DFT results

At the PBEsol level, an ordered AlP0.8Sb0.2(010) slab (Cm, no. 8) (slab thickness = 7.9 Å) shows an EA of 4.42 eV.
At the PBEsol level, a Pb2SnS3(100) slab (Immm, no. 71) (slab thickness = 8.3 Å) shows an EA of 3.46 eV.
According to r2SCAN, a Pb7S5Se2(100) slab (P-1, no. 2) (slab thickness = 8.2 Å) has an EA of 3.49 eV.
At the AM05 level, the (0001) surface of YF3 (P-3c1) (10.4 Å film) shows an EA of 1.30 eV.
According to HSE06, a NbVO5(010) slab (P21/m, no. 11) (slab thickness = 5.5 Å) has an EA of 4.42 eV.
According to PBEsol, a Ga2NAs(11-20) slab (R3m, no. 160) (slab thickness = 5.4 Å) has an EA of 4.61 eV.
According to HSEsol+SOC, a two-dimensional (2D) nanosheet of InGa2Te3 (Cm, no. 8) (1-layer-thick film) has an EA of 3.41 eV.
According to r²SCAN+rVV10, a two-dimensional (2D) nanosheet of SnBiSbTe4 (P2/m, no. 10) (1-layer-thick film) has an EA of 4.21 eV.